Mn2FeGe [F-43m], (110) surface, 8.0 Å film by PET-OMat-S (machine-learned potential) => surface energy 1.9 J/m2
ordered In0.6Ga0.2Al0.2Sb [#44] by vdW-DF3-opt1 (remark: doubtful: it includes the strain energy of another functional's geometry) => formation energy -0.1 eV/atom
Al2AuZr, film with its surfaces parallel to the (001) planes, roughly 13 angstroms thick, using the ordered phase's crystallographic axes, outermost aluminum atoms replaced by tin by PBEsol => density of states within about 0.2 eV of the Fermi level 0.580 states/eV per atom
InAg2ScO4 [#164], (10-10) slab, 8.4-Å-thick slab by PBEsol => theoretical smallest direct gap 1.311 eV
V5Nb5TiTa [#10] by PBEsol+DMFT => theoretical band gap 0.0 eV
Pt2CuS4 [P-1], I substituting for S (next to 2 Cu and 2 Pt), 1 in 24 by r²SCAN+D3(BJ)+SOC (remark: doubtful: it includes the strain energy of another functional's geometry) => substitution energy 1.2 eV
PtCoFeMn [#99] by PBEsol => bulk modulus 178 GPa
Cu2MgSiSSe3 [#8] by PET-OMat-S+D3(BJ) (machine-learned potential) (remark: without LO-TO splitting) => highest zone-center phonon 466 cm-1
NiMgSi [#129], (100) slab, 3.8-Å-thick slab by WC => surface energy 1.5 J/m2
Nb3TiCN3 [#221], neutral Nb-on-Ti antisite defect (Nb_Ti), 32 atoms/cell by HSE06 => density of states within about 0.4 eV of the Fermi level 0.372 states/eV per atom
HgZn4Se4Te [Cm] by PET-OMat-S+D3(BJ) (machine-learned potential) => volume 25 Å³/atom
hexagonal zirconium monoxide, Pt-on-Zr substitution (Pt_Zr) (3-fold site), 11.1% Pt-doped by r2SCAN => density of states within about 0.4 eV of the Fermi level 0.209 states/eV per atom
zinc-blende magnesium telluride, Au-on-Mg substitution (Au_Mg), site fraction 1/27 by PBEsol => net spin moment of the cell 0.982 μB, largest spin moment on one atom 0.168 μB
InCaF6 [#225], (001) slab, 12.9-Å-thick slab by r²SCAN+D3(BJ) => density of states within about 0.2 eV of the Fermi level 2.051 states/eV per atom
Nb3VN4 [P3m1] by r²SCAN+SOC (remark: doubtful: it includes the strain energy of another functional's geometry) => formation energy -0.9 eV/atom
Ca4Y3ScTe8 [R-3m], neutral Ca-on-Te antisite (next to 3 Ca, 1 Sc and 2 Y), 32-atom cell, from the pure elements by PET-MAD-S 1.6 (machine-learned potential) => formation energy 5.0 eV